When the reaction O-[C5H15N2Si]* + HfCl4 → O-HfCl3* + [C5H15N2Si]Cl at a full inhibitor layer of tris(dimethylamino)(methyl)silane (bound by SiMe(NMe2)3 + H* → SiC5H15N2* + C2H7N; 1.4 per nm²) on amorphous SiO2 with 4.1 OH per nm² (1.45 nm² cell) is calculated with r2SCAN+rVV10 (remark: not checked against measurements; an unconfirmed saddle; one patch of a glass that a learned potential made; other bonds change too; the slab has a lower form), the ΔE_TS (vs. separated reactants) is 0.63 eV and the activation barrier from the adsorbed state is 1.49 eV. When the reaction Ru(EtCp)2 → C14H17Ru* + H* (by C-H scission; Ru(EtCp)2 = bis(ethylcyclopentadienyl)ruthenium) at a full inhibitor layer of acetylacetone (enol) (bound by Hacac → C5H7O2* + ½ H2; 2.5 per nm²), less one molecule per cell, on clean ruthenium (0001) surface (1.57 nm² supercell) is calculated with rev-vdW-DF2//r2SCAN+rVV10 (remark: not checked against measurements), the ΔE_TS (vs. separated reactants) is -0.08 eV, the activation barrier from the adsorbed state is 0.85 eV, the ΔE_TS, inhibited minus uninhibited surface, each at its best site is 1.76 eV and the energy change of reaction from isolated reactants to adsorbed products is -0.72 eV. When the reaction [C5H7O2]* + MoCl5 → Cl* + [C5H7O2]MoCl4* at a full inhibitor layer of acetylacetone (enol) (bound by Hacac + OH* → C5H7O2* + H2O; 2.8 per nm²), less one molecule per cell, on Cu2O(100) with 5.6 bridging OH per nm² (a model of copper's native oxide) (1.43 nm² cell) is calculated with HSE06-D3(BJ)//r2SCAN+rVV10 (remark: not checked against measurements; its electronic state is in doubt), the ΔE_TS (vs. separated reactants) is -0.87 eV and the activation barrier from the adsorbed state is 1.56 eV. When the reaction Si-N + H2S → Si-SH + H-N of one molecule with one Si-N bond in amorphous Si3N4 (at one 1.74 Å bond picked as typical, with the attacked Si bonded to 4 N, and the leaving N to 3 Si at angles of 109° and 130° to the bond) is calculated with rev-vdW-DF2 on r2SCAN+rVV10 geometries (remark: barely checked against measurements; a learned potential made the glass; other bonds change too; probably about 0.2 eV too low, to judge by coupled cluster on molecules; the attacked bond doesn't fully break), the relative TS energy ΔE_TS (w.r.t. the gas-phase reactant and guest-free glass) is 4.33 eV. When the reaction MoCl5 → MoCl4* + Cl* on clean tungsten (110) surface (1.13 nm² supercell) is calculated with rev-vdW-DF2//r2SCAN+rVV10 (remark: r2SCAN+rVV10 missed its lab check on barriers; its electronic state is in doubt), the ΔE_TS (vs. separated reactants) is -6.14 eV. When the reaction Hf(NMe2)4 → C8H23HfN4* + H* (by C-H scission; Hf(NMe2)4 = tetrakis(dimethylamido)hafnium) at a full inhibitor layer of butylphosphonic acid (bound by BuPO3H2 → PC4H10O3* + ½ H2; 5.9 per nm²), less one molecule per cell, on bare Mo(110) (1.54 nm² cell) is calculated with rev-vdW-DF2//r2SCAN+rVV10 (remark: not checked against measurements; a structure isn't fully relaxed; from a constrained structure, not a true saddle; the inhibitors move aside, over an unknown barrier; the reference layer relaxed to a lower form), the ΔE_TS (vs. separated reactants) is 7.08 eV, the activation barrier from the adsorbed state is 7.57 eV and the ΔE_TS, inhibited minus uninhibited surface, each at its best site is 9.90 eV. When the reaction O-H* + HfCp2Me2 → O-Hf(C5H5)Me2* + CpH (HfCp2Me2 = bis(cyclopentadienyl)dimethylhafnium) at a full inhibitor layer of bis(dimethylamino)dimethylsilane (bound by SiMe2(NMe2)2 + H* → SiC4H12N* + C2H7N; 1.7 per nm²) on a-HfO2 slab with 6.7 surface OH per nm² (1.19 nm² supercell) is calculated with ωB97M-V//r2SCAN+rVV10 (remark: not checked against measurements; from a constrained structure, not a true saddle; includes a rearrangement of the surface; one patch of a glass that a learned potential made; the true top may be higher), the ΔE_TS (vs. separated reactants) is 1.74 eV, the activation barrier from the adsorbed state is 2.50 eV and the ΔE_TS, inhibited minus uninhibited surface, each at its best site is 1.70 eV. We ran optB88-vdW//r2SCAN+rVV10 on the reaction O-H* + MoCl5 → O-MoCl4* + HCl at a full inhibitor layer of (dimethylamino)dimethyl(octyl)silane (bound by SiMe2(nOct)(NMe2) + H* → SiC10H23* + C2H7N; 2.7 per nm²), less one molecule per cell, on amorphous Al2O3 with 7.2 OH per nm² (1.11 nm² cell) (remark: not checked against measurements; energies may be too low, as the slab itself rearranged; one patch of a glass that a learned potential made; the slab has a lower form) and found that its ΔE_TS (vs. separated reactants) is -0.12 eV, its activation barrier from the adsorbed state is 0.87 eV, its ΔE_TS, inhibited minus uninhibited surface, each at its best site is 1.11 eV, its energy change of reaction from isolated reactants to adsorbed products is -0.76 eV and its ΔE_r for non-interacting reactants going to non-interacting products is -0.91 eV. When the reaction O-H* + HfCl4 → O-HfCl3* + HCl at a full inhibitor layer of butanal (bound by butanal + H* → C4H9O*; 3.0 per nm²), less one molecule per cell, on hydroxylated m-ZrO2(-111), bridging OH coverage 4.5 nm⁻² (1.33 nm² supercell) is calculated with HSE06-D3(BJ)//r2SCAN+rVV10 (remark: not checked against measurements; from a constrained structure, not a true saddle; the true top may be higher), the ΔE_TS (vs. separated reactants) is -2.88 eV, the activation barrier from the adsorbed state is 0.46 eV and the ΔE_TS, inhibited minus uninhibited surface, each at its best site is -0.08 eV. We ran r2SCAN+rVV10 on the reaction [C5H7O2]* + HfCp(NMe2)3 → NMe2* + [C5H7O2]Hf(C5H5)(NMe2)2* (HfCp(NMe2)3 = (cyclopentadienyl)tris(dimethylamido)hafnium) at a full inhibitor layer of acetylacetone (enol) (bound by Hacac → C5H7O2* + ½ H2; 2.7 per nm²) on clean copper (111) surface (1.48 nm² supercell) (remark: not checked against measurements; an unconfirmed saddle) and found that its ΔE_TS (vs. separated reactants) is 0.72 eV and its activation barrier from the adsorbed state is 1.43 eV. We ran r2SCAN+rVV10 on the reaction [C4H9S]* + Mo(NMe2)4 → NMe2* + [C4H9S]Mo(NMe2)3 (Mo(NMe2)4 = tetrakis(dimethylamido)molybdenum) at a full inhibitor layer of butanethiol (bound by BuSH → C4H9S* + ½ H2; 5.6 per nm²), less one molecule per cell, on clean TiN (100) facet (1.78 nm² supercell) (remark: not checked against measurements; from a constrained structure, not a true saddle; its electronic state is in doubt; the reference layer relaxed to a lower form) and found that its ΔE_TS (vs. separated reactants) is 3.06 eV and its activation barrier from the adsorbed state is 3.74 eV.